Computed values

SrLa2Ag (110) (space group P4mm), 8.0 Å film / r²SCAN / surface energy per unit area 0.61 J m⁻²
SrMgLaIn (110) (space group P4mm), 8.4 Å film / HSE (remark: doubtful: it includes the strain energy of another functional's geometry) / surface energy per unit area 0.63 J m⁻²
SrScSb (100) (space group P4/nmm), 11.3 Å film / HSE (remark: doubtful: it includes the strain energy of another functional's geometry) / surface energy per unit area 0.77 J m⁻²
Sc2Cr2CSi2 (space group C2/m), (100) surface, 4.2 Å film / vdW-DF-cx (remark: doubtful: it includes the strain energy of another functional's geometry) / surface energy per unit area 2.94 J m⁻²
CaScSe2 (10-10) (space group R-3m), 6.8 Å film / LDA (remark: doubtful: it includes the strain energy of another functional's geometry) / surface energy per unit area 1.26 J m⁻²
PdNiSn (space group P21/m), (001) surface, 12.4 Å film / HSE (remark: doubtful: it includes the strain energy of another functional's geometry) / surface energy per unit area 0.85 J m⁻²
HfPd2Au (110) (space group P4/mmm), 4.8 Å film / r²SCAN / surface energy per unit area 1.35 J m⁻²
MgCdSeTe (11-20) (space group R3m), 8.8 Å film / r2SCAN+D3(BJ)-ATM (remark: doubtful: it includes the strain energy of another functional's geometry) / surface energy per unit area 0.42 J m⁻²
In5Bi (10-10) (space group R32), 6.6 Å film / LDA (remark: doubtful: it includes the strain energy of another functional's geometry) / surface energy per unit area 0.47 J m⁻²
Ag2Al (100) (space group P4/nmm), 10.0 Å film / r2SCAN+rVV10 / surface energy per unit area 1.28 J m⁻²
MnPt2Zn8 (010) (space group Immm), 3.5 Å film / HSE (remark: not the ground state; doubtful: it includes the strain energy of another functional's geometry) / surface energy per unit area 0.85 J m⁻²
MgTi2C (11-20) (space group R-3m), 4.6 Å film / GGA-PBEsol / surface energy per unit area 2.27 J m⁻²
Mn4FePtNi4 (110) (space group P4/m), 14.1 Å film / HSE (remark: doubtful: it includes the strain energy of another functional's geometry) / surface energy per unit area 1.80 J m⁻²
monoclinic wolframite-type copper tungstate (010), 5.5 Å film / HSE (remark: not the ground state) / surface energy per unit area 0.26 J m⁻²
Ti2AlC (11-20) (space group R3m), 9.1 Å film / HSE (remark: doubtful: it includes the strain energy of another functional's geometry) / surface energy per unit area 2.62 J m⁻²
Ca2BiSb (11-20) (space group R3m), 7.3 Å film / MS-B86bl (remark: doubtful: it includes the strain energy of another functional's geometry) / surface energy per unit area 0.63 J m⁻²
A15 tungsten (110), 8.0 Å film / HSE03 (remark: doubtful: it includes the strain energy of another functional's geometry) / surface energy per unit area 4.01 J m⁻²; vs experimental value: W (Im-3m): mean surface energy = 2.8 J/m² (solid-vapor surface)
MgScCu2Ga2 (11-20) (space group P-3m1), 4.2 Å film / vdW-DF3-opt1 (remark: doubtful: it includes the strain energy of another functional's geometry) / surface energy per unit area 1.43 J m⁻²
Mg2Cd2STe3 (010) (space group Cm), 4.4 Å film / PET-OMAD-S+D3(BJ) (machine-learned potential) / surface energy per unit area 0.49 J m⁻²
LaCu3Ge2 (space group P63/mmc), (10-10) surface, 10.6 Å film / r²SCAN / surface energy per unit area 1.42 J m⁻²
ZrAuGa (110) (space group Pnma), 5.2 Å film / HSEsol+SOC (remark: doubtful: it includes the strain energy of another functional's geometry) / surface energy per unit area 1.79 J m⁻²
Cd4FeOSe4 (space group I-4), (100) surface, 13.6 Å film / HSE (remark: doubtful: it includes the strain energy of another functional's geometry) / surface energy per unit area 0.62 J m⁻²
AgAl6 (space group R-3m), (11-20) surface, 7.2 Å film / GGA-PBEsol / surface energy per unit area 1.09 J m⁻²
NbCuSe2 (11-20) (space group P6_3mc), 3.5 Å film / r²SCAN / surface energy per unit area 0.88 J m⁻²
Sc2InN3 (100) (space group P4/nmm), 9.6 Å film / SevenNet-0 (machine-learned potential) / surface energy per unit area 1.80 J m⁻²
alpha-strontium uranate (11-20), 5.8 Å film / PET-OMat-S (machine-learned potential) / surface energy per unit area 0.79 J m⁻²
Sr2Ag6In (10-10) (space group P-3m1), 15.9 Å film / r²SCAN / surface energy per unit area 0.69 J m⁻²
BaSrSi (space group F-43m), (110) surface, 8.2 Å film / MACE-MPA-0+D3(BJ) (machine-learned potential) / surface energy per unit area 0.63 J m⁻²
Ni6GaAl5 (010) (space group Cmmm), 12.2 Å film / LDA (remark: doubtful: it includes the strain energy of another functional's geometry) / surface energy per unit area 1.97 J m⁻²
Ta4W (space group I4/m), (100) surface, 3.6 Å film / PET-OMat-S (machine-learned potential) / surface energy per unit area 2.83 J m⁻²
Zr4AlAs (space group P4/mcc), (101) surface, 6.3 Å film / GGA-PBEsol / surface energy per unit area 1.92 J m⁻²
EuIrSn2 (space group Cmcm), (010) surface, 5.5 Å film / GGA-PBEsol / surface energy per unit area 0.83 J m⁻²